Computed values

According to HSE06 on r2SCAN geometries, a Zn atom (bonded to 4 O at 1.89 to 2.03 Å) in non-crystalline Ga-Zn oxide of metal composition Ga:Zn = 1:2 (undefected host, quenched structure no. 6) (remark: such values missed their lab check; a learned potential made the glass) has a quadrupole coupling C_Q of ⁶⁷Zn of 18.9 MHz. According to r2SCAN+rVV10, oxygen vacancy near the a-HfO2/a-SiO2 interface (model 2) (1.2 Å into the amorphous SiO2 from interface 1, total charge 0, reaction: Si-Si + H2O → Si-OH + H-Si) (remark: one path at one site in one model; not checked against measurements) has a forward barrier of 1.99 eV, a reverse barrier of 2.31 eV and a reaction energy (final less initial state) of -0.32 eV. At the LDA on r2SCAN+rVV10 geometries level, a free-standing (001) slab of antipolar orthorhombic (Pbca) Hf0.5Zr0.5O2 with 6 cation layers (indexed with a 10.0 × 5.2 × 5.1 Å unit cell, Hf and Zr alternating plane by plane, unpassivated faces, 1 Sr at Hf sites plus 1 vacant O site per 53 Å² cell, dopants in the outermost cation layer) (remark: the same calculation in r2SCAN+rVV10 missed its lab check; the doped film is only metastable with the dopants in the middle; includes a rearrangement of a face with the dopants in the middle) shows a segregation energy from the film's middle (negative if favorable) of -2.026 eV per Sr. At the HSE06 on r2SCAN geometries level, an In atom (bonded to 5 O; to 4 O without the defect; 2.66 Å from the defect) at interstitial H (charge +1; as a hydroxyl; nearest metals Zn at 2.2 Å, In at 2.6 Å, In at 2.7 Å, In at 2.7 Å and In at 2.9 Å) in amorphous In-Zn oxide (In:Zn = 1:1) (remark: such values missed their lab check, which had only other elements; a learned potential made the glass) shows a quadrupole coupling C_Q of ¹¹⁵In of -360 MHz. According to optB88-vdW//rev-vdW-DF2, the reaction Mo(N(CH3)2)4* → Mo(CH3NCH2)(N(CH3)2)3* + H* on Mo(321) precovered with 10.8 H per nm² (1.67 nm² cell) (remark: the same calculation in rev-vdW-DF2 missed its lab check on clean surfaces' barriers; the barrier may be too low, as DFT didn't follow the whole path) has an activation barrier from the adsorbed reactant of 0.61 eV, an energy of the transition state relative to the gas-phase reactant of -2.19 eV and an energy of the transition state less that on the clean surface, both relative to the gas of 1.55 eV. According to DFT (r2SCAN), InGaZnO4 (R3m) with W on 4% of the Zn sites (4.9×10²⁰ cm⁻³) (crystal with Ga and Zn in separate layers, periodic array of neutral dopants, at the undoped r2SCAN lattice, site symmetry 3m, no spin-orbit coupling) (remark: the same calculation in HSE06 missed its lab check) has a Fermi level above the valence band edge of 2.859 eV, a rise of the absorption edge of 1.116 eV, an optical effective mass of the electrons of 0.412 m_e and a unscreened plasma energy of 1.81 eV. According to r2SCAN+rVV10, a loss peak (mostly the N-H stretch of hydrogen-bonded NH bonded to two Si) in the infrared difference spectrum (after less before, reacting groups only, field normal to the surface, 20 cm-1 line width) of the step O-H* + Hf(NMe2)4 → O-Hf(NMe2)3* + HNMe2 on OH/NH-terminated β-Si3N4(0001) (6.0 OH nm⁻², 6.0 NH nm⁻²) (cell area 1.5 nm²) (remark: such values missed their lab check in r2SCAN+rVV10; the product may have lower forms) has a harmonic wavenumber of 3406 cm-1. At the TASK on r2SCAN geometries level, Sb-substituted 4H-SiC (P63mc, dopant concentration 3.8×10²⁰ cm⁻³, 0.781% of C positions) (periodic supercell, dopant charge state q = 0, h site next to 4 Si, undoped r2SCAN cell parameters, site point group 3m, SOC not included) (remark: the same calculation in HSE06 missed its lab check; another form is close in energy, and other methods may prefer it) shows a calculated change in the band gap (undoped host with as many electrons in jellium) of -0.010 eV, an optical effective mass (undoped host with as many electrons in jellium) of 0.390 m_e and a unscreened plasma energy (undoped host with as many electrons in jellium) of 1.16 eV. According to optB86b-vdW on r2SCAN geometries, a Re_Ti center in Ti2CN in I41/amd, No. 141 (ordered alloy) (remark: not checked against measurements) has a solution energy (against bulk Re and bulk Ti) of 3.44 eV. According to r2SCAN molecular dynamics, the recoil ejection of SiF from the surface of HF-modified Si(100) (1.7 HF nm⁻² added to the bare p(2×2) buckled-dimer surface) (individual trajectory after a 8.453 eV surface-normal kick toward the vacuum on SiF as a whole, linked to the slab by 3 Si–Si bonds, its Si located 1.50 Å below the uppermost atom, 1.18 nm² cell at 0 K) has a magnetic moment within the SiF's atomic spheres (at 101.8 fs) of 0.15 μB, a magnetic moment within the SiF's atomic spheres (at 127.3 fs) of 0.20 μB and a magnetic moment within the SiF's atomic spheres (at 157.3 fs) of 0.26 μB. At the PBEsol on HSE06 geometries level, a Bi_Ti center in anatase (TiO2) (charge 0, spin 1/2, about D2d symmetry, nucleus: O with 3 Ti at 1.93 to 1.95 Å, 4.83 Å from the atom with the most spin, mean of 4 alike) (remark: this charge is never the stable one) shows an isotropic ¹⁷O hyperfine coupling a of -0.92 MHz, an axial ¹⁷O hyperfine coupling b (A∥ = a + 2b) of -1.38 MHz, a quadrupole coupling eQVzz/h of ¹⁷O of -1.16 MHz and a net spin on the atom (in its Voronoi cell) of 0.009 electrons. According to RPBE//r2SCAN+rVV10, the etch reaction 1/2 Ga2O3(s) + 3 HCl(g) + CH3CN(g) → GaCl3(CH3CN)(g) + 1.5 H2O(g) of Ga2O3 (bulk) in C2/m (remark: only r2SCAN+rVV10 has a lab check's verdict) has an overall reaction energy per atom removed of -1.62 eV. According to rev-vdW-DF2, the reaction Ni(iPr-dad)2* → Ni(iPr-dad)* + iPr-dad* on Ni/Si-terminated NiSi(111) precovered with 0.6 iPr-dad per nm² (1.54 nm² cell, iPr-dad: 1,4-diisopropyl-1,4-diazabutadiene) (remark: this method missed its lab check on clean surfaces' barriers; the layer rearranges into a higher form than its reference, and a lower one may exist; the clean surface's value is doubtful; DFT didn't follow the whole path; it binds differently on the clean surface) has an energy of the transition state less that on the clean surface, both relative to the gas of 0.91 eV. At the HSE06 on r2SCAN+rVV10 geometries level, polar orthorhombic (Pca21) Hf0.5Zr0.5O2 with Si on 3.12% of the cation sites and Ce on 3.12% of the cation sites (stress-free, one quasi-random Hf15Zr15SiCeO64 cell, uniform polarization reversal with the polar and spacer layers swapping roles) (remark: not checked against measurements; may be too low, as this method's own top may lie elsewhere; another path to the same state is lower) shows a switching barrier of 34.9 meV per formula unit. At the r2SCAN molecular dynamics level, one impact of a neutral 25 eV Ar atom on initially bare Cu(111), after adding 9.1 Cl per nm² (incident along the normal, aimed at a point 0.1 Å from the highest Cu atom, on a line that passes 1.83 Å from Cl 1.6 Å above the top and 1.97 Å from Cl 1.6 Å above the top, slab at 0 K) (remark: not checked against measurements; one trajectory, not a mean) shows a kinetic energy of the reflected Ar of 0.86 eV and a share of its energy that the reflected Ar keeps of 3.5 %. At the ωB97X-D3(BJ) level, Ga(C2H5)(CH3)2 + Al(CH3)3 → Ga(CH3)3 + Al(C2H5)(CH3)2 (gas-phase ligand exchange) shows a Ga-C distance (reacting bond in the first reactant) of 1.98 Å, a Ga-C Mayer bond order (reacting bond in the first reactant) of 0.99, a Hirshfeld charge on the Ga in the first reactant of 0.51 e, a Al-C distance (reacting bond in the second reactant) of 1.96 Å, a Al-C Mayer bond order (reacting bond in the second reactant) of 1.05 and a Hirshfeld charge on the Al in the second reactant of 0.59 e. According to rev-vdW-DF2, the reaction Ir(C2H4)2(acac)* → Ir(C2H4)2* + acac* on Ir(211) precovered with 6.6 CH3 per nm² (1.82 nm² cell, acac: acetylacetonate) (remark: this method missed its lab check on clean surfaces' barriers; the barrier may be far too high, as the path may not begin at the reactant's lowest pose; DFT didn't follow the whole path) has an activation barrier from the adsorbed reactant of 0.83 eV. According to r2SCAN on r2SCAN+rVV10 geometries, a C atom (bonded to 3 H and Al; one of 2 alike) of intact adsorbed AlMe2(OiPr) on bare alpha-quartz SiO2 (0001) with a siloxane (Si–O–Si) bridged termination (coverage 0.70 × 10¹⁴ cm⁻²) has a Bader charge of C (ground state) of -0.74 e, a Bader charge of C (with the core hole, counting its charge) of -1.39 e and an adsorbate's gain of Bader electrons with the core hole (which overstates the charge transfer) of 0.06. At the hybrid DFT (HSE06) level, a Zr_Al center in wurtzite AlN in P63mc, No. 186 (charge 0, spin 1/2, about Cs symmetry, nucleus: Al with 4 N at 1.85 to 1.90 Å, 3.2 Å from the atom with the most spin, mean of 2 alike) shows a net spin on the atom (in its Voronoi cell) of 0.007 electrons, a net s spin on the atom (in its PAW sphere) of 0.002 electrons and a net p spin on the atom (in its PAW sphere) of 0.003 electrons. According to hybrid DFT (HSE06), a Ca_Ba center in rhombohedral BaTiO3 (remark: the carriers may be the host's own; a charge may not be stable; a further charge may be stable) has a highest stable charge of 2 e. According to HSE06 on r2SCAN geometries, an In atom (bonded to 6 O; 3.94 Å from the defect) at an O vacancy holding one H (charge -1; as H on metal; the missing O was bonded to 1 In and 3 Zn; nearest metals Zn at 1.9 Å, Zn at 2.0 Å, Zn at 2.1 Å, In at 2.6 Å and Zn at 3.1 Å) in non-crystalline In-Zn oxide of metal composition In:Zn = 1:5 (remark: such values missed their lab check, which had only other elements; a learned potential made the glass; metals trap two of the electrons, and in HSE06 such forms are almost never as stable as charge +1) has a quadrupole coupling C_Q of ¹¹⁵In of 213 MHz. At the HISS level, the W_Hf substitutional defect near the interface of amorphous HfO2 on 1L WS2 (5.7 Å into the amorphous HfO2 from interface 1, at a site bonded to 6 O, Fermi level at the VBM of monolayer WS2, against bcc W and hcp Hf) (remark: one site in one model; a hybrid's energy for a metal is a doubtful reference; not checked against measurements) shows a formation energy (charge +2) of 2.00 eV, a formation energy (charge +1) of 3.52 eV and a formation energy (charge 0) of 5.85 eV. According to DFT (r2SCAN), a Ga atom (bonded to 4 O; 3.28 Å from the defect) at interstitial H (charge -1; as H on metal; nearest metals Ga at 1.5 Å, Ga at 3.3 Å, Zn at 3.3 Å, Ga at 3.3 Å and Ga at 3.4 Å) in non-crystalline Ga-Zn oxide of metal composition Ga:Zn = 2:1 (remark: not checked against measurements; a learned potential made the glass; usually not the lowest form at this charge; includes a lasting rearrangement of the glass; without the cell's charged background, about 0.2 eV higher per unit of positive charge; with the core hole its sign may differ) has an initial-state Ga 1s binding-energy shift (relative to its element's mean in the defect-free film) of -0.30 eV and an initial-state Ga 1s binding-energy shift (relative to the same atom without the defect) of -0.01 eV. According to HISS, a C_O center in periclase (MgO) (μ_tot(q = +5) = 1 μB, μ_tot(q = +4) = 0 μB) (remark: it has rearranged away from the named sites; one charge is never the lowest (negative U); an unsure charge correction) has a mass-weighted displacement ΔQ between the charge states (+5/+4) of 1.40 amu^½ Å and a largest displacement of an atom between the charge states (+5/+4) of 0.14 Å.